formula & space group & system & theory & remark & result & experiment \\
\hline
BiSbTe2S & P2/m & - & PET-MAD-S 1.6+D3(BJ) (machine-learned potential) & without LO-TO splitting & maximum zone-center phonon frequency (no LO-TO splitting) 212 1/cm & - \\
titanium(IV) oxide-II & - & -1.5% (001) biaxial strain & DFT (LDA) & - & calculated direct gap Eg,dir 2.586 eV & unstrained TiO2 (anatase, I41/amd): smallest direct gap 3.5 eV \\
ZnCdSe2 & Cm, monoclinic & - & DFT-r2SCAN & - & highest Γ-point phonon frequency of the simulation cell 207.5 1/cm & - \\
Zr2AgAuZn2 & P-6m2, hexagonal & external pressure of 5 GPa & SOGGA & - & average volume per atom 16.4 Å³/atom & - \\
Li2GaO2F & P-3m1, trigonal & - & DFT-PBEsol & - & lowest optical phonon frequency at Γ (imaginary shown as negative) 128.9 1/cm; ε∞ (isotropic average) 3.134; average lattice thermal conductivity at 300 K 7.755 W/m-K; κ_lat ⊥ c at 300 K 9.966 W/m-K; lattice thermal conductivity κL along c at 300 K 3.333 W/m-K; κl,avg (300 K, no isotope scattering) 7.812 W/m-K & - \\
Y2SnAlC & P4/mmm, tetragonal & - & DFT-HSE06 & without LO-TO splitting & maximum zone-center phonon frequency (no LO-TO splitting) 695 1/cm & - \\
Cd3HgZn2Se6 & P3m1, trigonal & - & Stillinger-Weber (force field) & - & elastic tensor component C44 21.97 GPa; polycrystalline Poisson's ratio ν (Hill average) 0.296; longitudinal sound speed in the polycrystalline material 3.923 km/s; polycrystalline shear wave velocity 2.112 km/s; Debye characteristic temperature from elastic data 237.1 K & - \\
Ag2Ru5 & I4/mmm & - & N12 & - & E_f 0.23 eV/atom & - \\
dizirconium carbide & P-31m, trigonal & - & PET-OMAD-S (machine-learned potential) & - & E_f -0.64 eV/atom & - \\
MgCd3O4 & Pmmm, orthorhombic & - & DFT-r2SCAN & - & calculated direct gap Eg,dir 0.525 eV & - \\
As2SSe2 & R-3m, rhombohedral & - & MACE-MPA-0+D3(BJ) (machine-learned potential) & - & lowest optical phonon frequency at Γ (imaginary shown as negative) 65.28 1/cm & - \\
Pd2AuCu & P4/mmm & - & DFT-r2SCAN & without LO-TO splitting & maximum zone-center phonon frequency (no LO-TO splitting) 211 1/cm & - \\
SrLaO4 & Cm, monoclinic & +1.5% (100) biaxial strain & DFT-PBEsol & doubtful: the average over energy may be far from the value at the Fermi level itself, and can even change the other way & average DOS within approximately ±0.2 eV of the Fermi level 1.100 states/eV per atom & - \\
Ga2AlBi3 & Pmm2, orthorhombic & - & DFT-HSE06 & - & calculated band-gap energy 0.00 eV & - \\
ZnNiCu & Imma, orthorhombic & at the lattice parameters of MgNiCu & DFT-r2SCAN & - & average DOS within approximately ±0.2 eV of the Fermi level 0.632 states/eV per atom; Drude plasma energy ħω_p averaged over directions 5.447 eV; ⟨ρλ⟩ (orientational average) 8.457 10⁻¹⁶ Ω m² & - \\
MgYSiGe2 & P3m1 & - & MACE-MPA-0 (machine-learned potential) & - & G_Hill 11.93 GPa; polycrystalline Young's modulus (Hill) 33.25 GPa; elastic tensor component C11 75.02 GPa; elastic tensor component C12 47.36 GPa; elastic tensor component C13 45.37 GPa; elastic tensor component C33 53.89 GPa & - \\